DFT results

DFT (r2SCAN) run on La2Ru2Ga3 (space group P-1) finished: La 5d orbital occupancy per atom = 2.1, barycentre of the filled part of the La 5d band referenced to the Fermi energy = -2.55 eV, La 4f orbital occupancy per atom = 0.2, barycentre of the filled part of the La 4f band referenced to the Fermi energy = -1.52 eV, Ru 4d orbital occupancy per atom = 7.4, barycentre of the filled part of the Ru 4d band referenced to the Fermi energy = -2.05 eV
DFT (r2SCAN) run on SrHgTi2O6 (space group C2/c) finished: Hg 5d orbital occupancy per atom = 9.7, occupied Hg 5d band center relative to the valence band maximum = -5.05 eV, Ti 3d orbital occupancy per atom = 2.0, occupied Ti 3d band center relative to the valence band maximum = -2.48 eV, O 2p orbital occupancy per atom = 5.0, occupied O 2p band center relative to the valence band maximum = -1.76 eV
r2SCAN+rVV10 run on Rb3GePSe7 (space group P-1) finished: Rb 4p orbital occupancy per atom = 6.0, occupied Rb 4p band center relative to the valence band maximum = -10.35 eV, Ge 4s orbital occupancy per atom = 1.3, occupied Ge 4s band center relative to the valence band maximum = -9.38 eV, Ge 4p orbital occupancy per atom = 2.3, P 3p orbital occupancy per atom = 3.0
DFT (r2SCAN) run on tetragonal LiIO3 finished: I 5p orbital occupancy per atom = 2.3, occupied I 5p band center relative to the valence band maximum = -4.66 eV, O 2p orbital occupancy per atom = 5.0, occupied O 2p band center relative to the valence band maximum = -1.90 eV
r2SCAN+U run on CuGa2O(SeO3)3 (space group Pmna) finished: Cu 3d orbital occupancy per atom = 9.2, occupied Cu 3d band center relative to the valence band maximum = -3.33 eV, Ga 4s orbital occupancy per atom = 0.5, occupied Ga 4s band center relative to the valence band maximum = -6.35 eV, Ga 4p orbital occupancy per atom = 0.8, occupied Ga 4p band center relative to the valence band maximum = -4.35 eV
DFT (r2SCAN) run on K3BiTa2O9 (space group P-3m1) finished: K 3p orbital occupancy per atom = 6.0, occupied K 3p band center relative to the valence band maximum = -11.15 eV, Bi 6s orbital occupancy per atom = 0.9, occupied Bi 6s band center relative to the valence band maximum = -9.26 eV, Bi 6p orbital occupancy per atom = 1.1, occupied Bi 6p band center relative to the valence band maximum = -4.69 eV
DFT (r2SCAN) run on Mg2InAlF8 (space group C2/m) finished: In 5s orbital occupancy per atom = 1.9, occupied In 5s band center relative to the valence band maximum = -1.25 eV, In 5p orbital occupancy per atom = 0.4, occupied In 5p band center relative to the valence band maximum = -4.61 eV, Al 3p orbital occupancy per atom = 0.5, occupied Al 3p band center relative to the valence band maximum = -5.89 eV
DFT (r2SCAN) run on Sc4MgC2Sb (space group P-6m2) finished: Sc 3d orbital occupancy per atom = 1.8, C 2p orbital occupancy per atom = 3.5, barycentre of the filled part of the C 2p band referenced to the Fermi energy = -2.30 eV, Sb 5s orbital occupancy per atom = 1.7, barycentre of the filled part of the Sb 5s band referenced to the Fermi energy = -9.71 eV, Sb 5p orbital occupancy per atom = 3.6
DFT (r2SCAN) run on SmPdAl (space group Pnma) finished: Sm 5d orbital occupancy per atom = 2.2, barycentre of the filled part of the Sm 5d band referenced to the Fermi energy = -2.48 eV, Pd 4d orbital occupancy per atom = 9.2, barycentre of the filled part of the Pd 4d band referenced to the Fermi energy = -3.86 eV, Al 3p orbital occupancy per atom = 2.2, barycentre of the filled part of the Al 3p band referenced to the Fermi energy = -2.64 eV
DFT (r2SCAN) run on CoCrN2 (space group I-42d) finished: Co 3d orbital occupancy per atom = 7.4, barycentre of the filled part of the Co 3d band referenced to the Fermi energy = -2.32 eV, Cr 3d orbital occupancy per atom = 4.4, barycentre of the filled part of the Cr 3d band referenced to the Fermi energy = -2.95 eV, N 2p orbital occupancy per atom = 4.2, barycentre of the filled part of the N 2p band referenced to the Fermi energy = -4.66 eV
DFT (r2SCAN) run on InAl2CrSe6 (space group C2/c) finished: In 5s orbital occupancy per atom = 1.0, occupied In 5s band center relative to the valence band maximum = -6.10 eV, In 5p orbital occupancy per atom = 1.6, Al 3p orbital occupancy per atom = 1.6, Cr 3d orbital occupancy per atom = 4.7, occupied Cr 3d band center relative to the valence band maximum = -2.25 eV
DFT (r2SCAN) run on Ce2UAs2N2 (space group C2/m) finished: N 2p orbital occupancy per atom = 3.6, barycentre of the filled part of the N 2p band referenced to the Fermi energy = -3.90 eV
DFT (r2SCAN) run on TiVRuAl (space group F-43m) finished: Al 3p orbital occupancy per atom = 2.5, barycentre of the filled part of the Al 3p band referenced to the Fermi energy = -2.53 eV
r2SCAN+rVV10 run on Cs3Pu3SbS8 (space group R-3m) finished: Cs 5p orbital occupancy per atom = 6.0, barycentre of the filled part of the Cs 5p band referenced to the Fermi energy = -9.20 eV, Pu 6d orbital occupancy per atom = 2.1, Pu 5f orbital occupancy per atom = 5.2, barycentre of the filled part of the Pu 5f band referenced to the Fermi energy = -1.28 eV, Sb 5s orbital occupancy per atom = 1.9
DFT (r2SCAN) run on La4Co3RuSi4 (space group P-4m2) finished: La 5d orbital occupancy per atom = 2.4, barycentre of the filled part of the La 5d band referenced to the Fermi energy = -1.98 eV, La 4f orbital occupancy per atom = 0.2, barycentre of the filled part of the La 4f band referenced to the Fermi energy = -1.75 eV, Co 3d orbital occupancy per atom = 7.9, barycentre of the filled part of the Co 3d band referenced to the Fermi energy = -1.96 eV
DFT (r2SCAN) run on La3YSn2 (space group Ibam) finished: La 5d orbital occupancy per atom = 2.1, barycentre of the filled part of the La 5d band referenced to the Fermi energy = -1.52 eV, La 4f orbital occupancy per atom = 0.1, barycentre of the filled part of the La 4f band referenced to the Fermi energy = -1.12 eV, Y 4d orbital occupancy per atom = 2.0, barycentre of the filled part of the Y 4d band referenced to the Fermi energy = -1.53 eV
DFT (r2SCAN) run on ZrPdAs2 (space group P4/nmm) finished: As 4p orbital occupancy per atom = 3.5, barycentre of the filled part of the As 4p band referenced to the Fermi energy = -3.95 eV
DFT (r2SCAN) run on HfPt (space group Pnma) finished: Hf 5d orbital occupancy per atom = 2.9, barycentre of the filled part of the Hf 5d band referenced to the Fermi energy = -2.98 eV, Pt 5d orbital occupancy per atom = 8.8, barycentre of the filled part of the Pt 5d band referenced to the Fermi energy = -4.22 eV
DFT (r2SCAN) run on MnPd9Ag2 (space group P4/mmm) finished: Mn 3d orbital occupancy per atom = 5.4, barycentre of the filled part of the Mn 3d band referenced to the Fermi energy = -2.85 eV, Pd 4d orbital occupancy per atom = 9.4, barycentre of the filled part of the Pd 4d band referenced to the Fermi energy = -2.43 eV, Ag 4d orbital occupancy per atom = 9.8, barycentre of the filled part of the Ag 4d band referenced to the Fermi energy = -4.31 eV
DFT (r2SCAN) run on K2BaCr2O8 (space group R-3m) finished: O 2p orbital occupancy per atom = 4.8, occupied O 2p band center relative to the valence band maximum = -1.76 eV
DFT (r2SCAN) run on Mn4CoZnN2 (space group P-6m2) finished: Mn 3d orbital occupancy per atom = 5.5, barycentre of the filled part of the Mn 3d band referenced to the Fermi energy = -3.12 eV, Co 3d orbital occupancy per atom = 7.8, barycentre of the filled part of the Co 3d band referenced to the Fermi energy = -2.09 eV, Zn 3d orbital occupancy per atom = 10, barycentre of the filled part of the Zn 3d band referenced to the Fermi energy = -7.55 eV
DFT (r2SCAN) run on lacroixite (NaAl(PO4)F) finished: Al 3p orbital occupancy per atom = 0.7, occupied Al 3p band center relative to the valence band maximum = -5.71 eV, P 3p orbital occupancy per atom = 1.1, occupied P 3p band center relative to the valence band maximum = -5.27 eV, O 2p orbital occupancy per atom = 5.1, occupied O 2p band center relative to the valence band maximum = -2.81 eV
DFT (r2SCAN) run on Ca4Ag2In (space group P6_3/mmc) finished: Ag 4d orbital occupancy per atom = 9.9, barycentre of the filled part of the Ag 4d band referenced to the Fermi energy = -5.10 eV, In 5s orbital occupancy per atom = 1.6, barycentre of the filled part of the In 5s band referenced to the Fermi energy = -5.21 eV, In 5p orbital occupancy per atom = 3.7, barycentre of the filled part of the In 5p band referenced to the Fermi energy = -1.12 eV
r2SCAN+rVV10 run on MoO2(NO3)2 (space group P2_1/c) finished: Mo 4d orbital occupancy per atom = 3.4, occupied Mo 4d band center relative to the valence band maximum = -3.64 eV, N 2p orbital occupancy per atom = 1.8, occupied N 2p band center relative to the valence band maximum = -7.58 eV, O 2p orbital occupancy per atom = 4.4, occupied O 2p band center relative to the valence band maximum = -2.78 eV